Simulation summary

DFT-LDA run on ordered Ga₀.₂Al₀.₈P (space group Imm2) (remark: doubtful) finished: mean electron mass = 0.32 m_e
r²SCAN+rVV10 run on TaLaBa₂O₆ (space group C2/m) (remark: doubtful) finished: mean electron mass = 0.78 m_e
RPBE run on Hf₂YKO₆ (space group Amm2), at the lattice parameters of KLaHf₂O₆ finished: mean electron mass = 1.22 m_e
r2SCAN meta-GGA run on KScZr2O6 (space group Pmm2), at 12 GPa finished: mean electron mass = 0.84 m_e